| formula | symmetry | system | theory | remark | formation energy [eV] |
|---|---|---|---|---|---|
| La2AsSe | P4/mmm | neutral As vacancy, 32-atom cell, from the pure elements | DFT (LDA) | doubtful: it includes the strain energy of another functional's geometry | 3.78 |
| Sr2Zn2Sb2O | P63/mmc | neutral strontium on the zinc site, 42-atom supercell, referenced to the pure elements | DFT-HSE06 | doubtful: it includes the strain energy of another functional's geometry | 0.70 |
| MgTiIrRh | F-43m | neutral iridium on the magnesium site, 32-atom supercell, referenced to the pure elements | r2SCAN+SOC | doubtful: it includes the strain energy of another functional's geometry | 2.42 |
| Hf6MoAl | C2/m | neutral aluminum on the hafnium site (12-fold site), 32-atom supercell, referenced to the pure elements | r2SCAN+D3(BJ) | doubtful: it includes the strain energy of another functional's geometry | -0.48 |
| HgZnC4N4Se4 | P1 | neutral carbon vacancy, 28-atom supercell, referenced to the pure elements | PET-OMat-S (machine-learned potential) | - | 2.12 |
| LiSc2TaO6 | R3 | neutral scandium vacancy (site 2 of 2), 70-atom supercell, referenced to the pure elements | r2SCAN+D3(BJ)-ATM | - | 14.58 |
| Ca3Mg3In8 | C2/m | neutral calcium vacancy (17-fold site), 28-atom supercell, referenced to the pure elements | DFT-PBEsol | - | 2.01 |
| TaNb6MoC4 | P3m1 | neutral tantalum on the molybdenum site, 48-atom supercell, referenced to the pure elements | DFT-r2SCAN | - | -0.75 |